Computed values

surface reaction BN_ads → B_ads + N_ads on the Si termination of IrSi(011) (cell parameters b < a < c) by optB88-vdW//rev-vdW-DF2 (remark: the same calculation in rev-vdW-DF2 missed its lab check) => intrinsic activation energy of the surface step, from the adsorbed reactant 2.85 eV
the reaction Mo(PF3)5* → Mo(PF3)4* + PF3* on Si-terminated tetragonal MoSi2(112) by rev-vdW-DF2 (remark: this method missed its lab check) => intrinsic activation energy of the surface step, from the adsorbed reactant 1.31 eV
the reaction SiH3SiH* → SiH3* + SiH* on Si-terminated Mo3Si(110) by optB88-vdW//rev-vdW-DF2 (remark: the same calculation in rev-vdW-DF2 missed its lab check; an adsorbate has partly split) => intrinsic activation energy of the surface step, from the adsorbed reactant 0.38 eV
surface step W(CH2)(ads) → W(ads) + CH2(ads) on tetragonal-phase WSi2(112) with Si termination by r2SCAN+rVV10//rev-vdW-DF2 (remark: the same calculation in rev-vdW-DF2 missed its lab check) => intrinsic activation energy of the surface step, from the adsorbed reactant 1.50 eV
Ti(NH)* → Ti* + NH* on the N/Ti-terminated (100) surface of TiN by r2SCAN+rVV10//rev-vdW-DF2 (remark: the same calculation in rev-vdW-DF2 missed its lab check) => intrinsic activation energy of the surface step, from the adsorbed reactant 2.20 eV
HF(ads) → F(ads) + H(ads) on Mo(321) with 10.8 F atoms per nm² preadsorbed, 1.11 nm² surface supercell by rev-vdW-DF2 (remark: this method missed its lab check on clean surfaces' barriers; the barrier may be too high, as the path starts above the reactants' lowest state) => intrinsic activation energy of the surface step, from the adsorbed reactant 0.65 eV, Ea,rev (from separately adsorbed products) 1.38 eV, TS energy vs. gas-phase reactant 0.41 eV
CH3CHCH2(ads) → CH2CHCH2(ads) + H(ads) on Rh(111) at a CO precoverage of 9.9 nm⁻², 1.01 nm² surface supercell by optB88-vdW//rev-vdW-DF2 (remark: the same calculation in rev-vdW-DF2 missed its lab check on clean surfaces' barriers) => intrinsic activation energy of the surface step, from the adsorbed reactant 0.41 eV, Ea,rev (from separately adsorbed products) 0.58 eV, transition-state energy relative to that on the clean surface, both referenced to the gas phase 0.92 eV
dissociation of adsorbed AlH2F into adsorbed AlHF and H on Ru(0001) by rev-vdW-DF2 (remark: this method missed its lab check) => intrinsic activation energy of the surface step, from the adsorbed reactant 0.06 eV, TS energy vs. gas-phase reactant -3.45 eV
reaction AlH2(acac)* → AlH(acac)* + H* on Al/Rh-terminated RhAl(110), acac: acetylacetonate by optB88-vdW//rev-vdW-DF2 (remark: the same calculation in rev-vdW-DF2 missed its lab check) => intrinsic activation energy of the surface step, from the adsorbed reactant 0.05 eV, TS energy vs. gas-phase reactant -3.02 eV
elementary step AlBrCl2* + * → AlCl2* + Br* on Al3Ta(110) with Al termination by RPBE//rev-vdW-DF2 => intrinsic activation energy of the surface step, from the adsorbed reactant 0.38 eV, TS energy vs. gas-phase reactant -1.09 eV
elementary step O2* → 2 O* on IrAl(110) with mixed Al/Ir termination by optB88-vdW//rev-vdW-DF2 (remark: the same calculation in rev-vdW-DF2 missed its lab check; it probably has a faster way to split; the saddle is mainly another motion than the bond's breaking) => intrinsic activation energy of the surface step, from the adsorbed reactant 0.07 eV, TS energy vs. gas-phase reactant -1.31 eV
Ir(111): AlH2(N(CH3)3)* -> AlH(N(CH3)3)* + H* by r2SCAN+rVV10//rev-vdW-DF2 (remark: the same calculation in rev-vdW-DF2 missed its lab check) => intrinsic activation energy of the surface step, from the adsorbed reactant 0.17 eV
reaction Al(iPr-amd)(C2H5)2* → Al(iPr-amd)(C2H5)* + C2H5* on Al-terminated θ-CuAl2(001), iPr-amd: N,N'-diisopropylacetamidinate by optB88-vdW//rev-vdW-DF2 (remark: the same calculation in rev-vdW-DF2 missed its lab check) => intrinsic activation energy of the surface step, from the adsorbed reactant 0.76 eV, TS energy vs. gas-phase reactant -0.43 eV
CH3N* → CH3* + N* on ε-TaN(10-11) (N-terminated) by optB88-vdW//rev-vdW-DF2 (remark: the same calculation in rev-vdW-DF2 missed its lab check) => intrinsic activation energy of the surface step, from the adsorbed reactant 1.51 eV
the reaction cyclo[C(CH2CH3)(SiI)CHCHCHCH]* → (EtCp)* + SiI* on Ni-terminated δ-Ni2Si(100) (axes b < a < c) by rev-vdW-DF2 (remark: this method missed its lab check; only an estimate, as no saddle converged) => intrinsic activation energy of the surface step, from the adsorbed reactant 0.64 eV
the reaction CH3CH2NHCH3* → CH3NHCH2CH2* + H* on Ni/Si-terminated NiSi(111) by optB88-vdW//rev-vdW-DF2 (remark: the same calculation in rev-vdW-DF2 missed its lab check) => intrinsic activation energy of the surface step, from the adsorbed reactant 1.48 eV, TS energy vs. gas-phase reactant -0.11 eV